DFT results

1. Y₅CuIn₄(110) surface [#123], 4.9 Å film: HSE06 hybrid DFT density of states within about 0.2 eV of the Fermi energy 0.659 states/eV per atom
2. Pt₂CuZn [#139], neutral Pt vacancy (V_Pt), 32-atom cell: r2SCAN meta-GGA density of states within about 0.4 eV of the Fermi energy 0.394 states/eV per atom
3. Zr₂PbC [#194]: r2SCAN meta-GGA unit-cell parameter a 3.408 Å, c-axis length 14.85 Å, mass per unit volume 8.930 g/cc, mean distance to the closest neighbouring atom 2.530 Å, shortest interatomic distance 2.316 Å [experiment: a = 3.38, c = 14.66 Å (MAX phase), density 9.2 g/cm³ (M2AX (211 MAX phase), theoretical density from lattice parameters)]
4. Pd₅AuInSb [#38]: GGA-PBEsol mean Au–neighbor distance (12 nearest neighbors) 2.847 Å
5. Hf₅Te₄(101) surface [#87], 10.5 Å film: HSE06 hybrid DFT density of states within about 0.2 eV of the Fermi energy 0.429 states/eV per atom
6. ordered Sn₀.₈Ge₀.₂SSe, neutral antisite Se on the S sublattice (Se_S) (site 4 of 5) in a sheet, 30-atom cell: HSEsol calculated largest gap near E_F 1.336 eV, calculated gap between the highest occupied and lowest unoccupied levels 1.336 eV
7. SrO₂ (strontium dioxide) [#63], substitutional La impurity at the Sr site (La_Sr), 1 in 12: r²SCAN+D3(BJ) ΔE_sub -1.90 eV
8. V2AuS4 [Imm2], (110) surface, 15.3 Å film: r²SCAN+SOC density of states within about 0.2 eV of the Fermi energy 0.321 states/eV per atom
9. CaPd₃S₄ [#223], neutral Ca vacancy (V_Ca), 32-atom cell, from the pure elements: GGA-PBEsol E_form 6.31 eV
10. Cd2STe [Pmc21], (010) surface, 7.5 Å film: Stillinger-Weber (force field) surface formation energy 0.56 J/m^2
11. TaNi₂Al₂Ge [#139]: DFT-LDA calculated electronic band gap 0.00 eV
12. K₂MoO₃S [#12], neutral Mo self-interstitial (Moᵢ), 28-atom cell: HISS calculated largest gap near E_F 1.871 eV, calculated gap between the highest occupied and lowest unoccupied levels 0.697 eV, total magnetization of the cell 2 Bohr magnetons, maximum atom-resolved spin moment 1.349 Bohr magnetons
13. La5Ag4 [C2/m], (010) surface, 4.0 Å film: HSE03 (remark: doubtful: it includes the strain energy of another functional's geometry) surface formation energy 0.81 J/m^2
14. Mg₂Cd₄S₄TeSe [#8]: BEEF-vdW CBM effective mass 0.15 mₑ
15. BaBiS2F [P4/nmm]: HSE06 hybrid DFT formation energy per atom -1.86 eV per atom
16. NbVN₂(100) surface [#44], 7.1 Å film: GGA-PBEsol net spin moment 0.19 μB/atom
17. TaSn3Se8 [P-3m1]: rev-vdW-DF2 density of states within about 0.4 eV of the Fermi energy 0.235 states/eV per atom
18. Au4InGa2 [R-3m], (10-11) surface, 3.6 Å film: HSE06 hybrid DFT density of states within about 0.2 eV of the Fermi energy 0.259 states/eV per atom
19. Ru₇Rh [#187], substitutional Mn impurity at the Ru site (Mn_Ru) (site 4 of 4), 3.57% Mn: r2SCAN meta-GGA density of states within about 0.4 eV of the Fermi energy 0.850 states/eV per atom, spin polarization ratio near the Fermi energy 1.77 %, total magnetization of the cell 1.655 Bohr magnetons, maximum atom-resolved spin moment 3.265 Bohr magnetons
20. ordered WSe₀.₅Te₁.₅ [#10]: rev-vdW-DF2 calculated electronic band gap 0.76 eV
21. Ge₂N₂O [#8], substitutional Sn impurity at the Ge site (Sn_Ge), 1 in 12: DFT-LDA (remark: doubtful: it includes the strain energy of another functional's geometry) ΔE_sub 0.99 eV
22. In₇Ag [#187]: r2SCAN meta-GGA mass per unit volume 7.529 g/cc, mean distance to the closest neighbouring atom 3.235 Å, mean Ag–neighbor distance (12 nearest neighbors) 3.269 Å, mean In–neighbor distance (12 nearest neighbors) 3.292 Å
23. ordered InP₀.₂As₀.₆Sb₀.₂(010) surface [#44], 8.7 Å film: GGA-PBEsol ionisation energy 4.72 eV
24. Y₂CrMoCSi₂(010) surface [#8], 5.6 Å film: r²SCAN+rVV10 calculated electronic band gap 0.00 eV